DFT results

Compound, Space group, Functional, m_e* (DOS) [m0], N_c at room temperature [cm⁻³], Energy distance to the next-lowest conduction band with the same spin orientation [eV], Hole eff. mass [m0], Hole density-of-states effective mass [m0], Hole effective density of states (Nv) at room temperature [cm⁻³]
Ba3Mo2O8, #5, r2SCAN+U, 5.3, 3e+20, 0.00, 22, 17, 1.8e+21